Crystal & Symmetry & System & Functional & Remark & Result \\
\hline
Pb2HgSe3 & Immm & - & SCAN & doubtful: it includes the strain energy of another functional's geometry & E_f -0.4 eV per atom \\
AgGe₂Te₃ & C2/c, monoclinic & (010)-plane biaxial strain: +2%, cell clamped out of plane & DFT (PBEsol) & - & electronic density of states near the Fermi level (within about 0.4 eV) 0.452 states/eV per atom; strain energy 8.135 meV/atom; mean in-plane stress σ_∥ (positive = tensile) 2.581 GPa \\
Ta₃WB₃ & R3m, rhombohedral & at a pressure of 12 GPa & DFT (PBEsol) & - & V/N 12 Å³/atom \\
CuAu₅In₂ & Pmm2, orthorhombic & +2% (010) biaxial strain & WC & doubtful: the k-mesh, or the interpolation on it, may be too coarse & electronic density of states near the Fermi level (within about 0.2 eV) 0.303 states/eV per atom \\
ZrCu2Sn & P63/mmc & - & HSE06 hybrid DFT & doubtful: it includes the strain energy of another functional's geometry & E_f -0.3 eV per atom \\
CaScSb₂ & I4/mmm, tetragonal & - & rev-vdW-DF2 & - & electronic density of states near the Fermi level (within about 0.2 eV) 0.774 states/eV per atom \\
CdMn2O4 & Imma & - & DFT (PBEsol) & - & bulk modulus K 136 GPa \\
Sc5Bi4S & I4/mmm & on the lattice of Sc5Sb4S & PET-OMat-S (machine-learned potential) & - & elastic stiffness constant C44 20.09 GPa; ν (Hill average) 0.311; v_L (polycrystal) 4.019 km s⁻¹; transverse wave speed c_T in a polycrystalline solid 2.105 km s⁻¹; θ_D from elastic constants 242.7 K \\
Ti₂Se₃Te & P3m1, trigonal & - & HSE06 hybrid DFT & - & computed energy band gap 0.3 eV \\
half-Heusler UPtSn & - & - & MACE-MPA-0 (machine-learned potential) & - & E_f -0.5 eV per atom \\
MgCdCu₄O₆ & Pmm2, orthorhombic & - & SevenNet-0 (machine-learned potential) & - & V/N 11 Å³/atom \\
Y₃Co₇Pt₂ & R-3m, rhombohedral & - & r2SCAN meta-GGA & - & E_f -0.3 eV per atom \\